[HISS] V_O with 2 added H near the a-Al₂O₃/a-InGa₃Zn₂O₈ interface, depth in a-Al₂O₃ = 0.7 Å, relative to interface 1 (remark: one site in one model; includes a wider rearrangement of the stack; an unsure charge correction; a lower structure may be missing; not checked against measurements): passivation energy gain relative to 2 free H atoms (positive = bound), for charge +2 both with and without the added atoms = 3.66 eV